With transition-state theory on r2SCAN+rVV10, we obtain for the reaction [CHO2]* + Ru(EtCp)2 → EtCp* + [CHO2]Ru(EtCp) (Ru(EtCp)2 = bis(ethylcyclopentadienyl)ruthenium) at a full inhibitor layer of HCOOH (bound by HCOOH + OH* → CHO2* + H2O; 1.4 per nm²) on methylated amorphous SiO2 (a model of SiOCH), with 2.8 Si-CH3 and 1.4 OH per nm² (1.45 nm² cell, gas at 10 Pa) (remark: not checked against measurements; from a constrained structure, not a true saddle; one patch of a glass that a learned potential made; the slab may have a lower form; with estimated vibrations) an Arrhenius activation energy for reaction from the adsorbed state (250 °C) of 3.35 eV, a log10 of the prefactor of the reaction from the adsorbed state in s⁻¹ at 250 °C of 13.2, a log10 of the rate constant from the adsorbed state in s⁻¹ at 250 °C of -19.0, a base-10 logarithm of the reverse rate coefficient in s⁻¹ at 250 °C of 2.4 and a log10 of the reactive uptake coefficient at 250 °C of -31.8.
With transition-state theory on HSE06-D3(BJ)//r2SCAN+rVV10, we obtain for the reaction O-H* + MoCl5 → O-MoCl4* + HCl at a full inhibitor layer of butanethiol (bound by BuSH + OH* → C4H9S* + H2O; 5.6 per nm²), less one molecule per cell, on Cu2O(100) with 5.6 bridging OH per nm² (a model of copper's native oxide) (1.43 nm² cell, gas at 10 Pa) (remark: not checked against measurements; its electronic state is in doubt; with estimated vibrations) an Arrhenius activation energy for reaction from the adsorbed state (400 °C) of 1.25 eV, a log10 of the rate constant from the adsorbed state in s⁻¹ at 400 °C of 3.9, a base-10 logarithm of the reverse rate coefficient in s⁻¹ at 400 °C of 9.4 and a log10 of the reactive uptake coefficient at 400 °C of -2.4.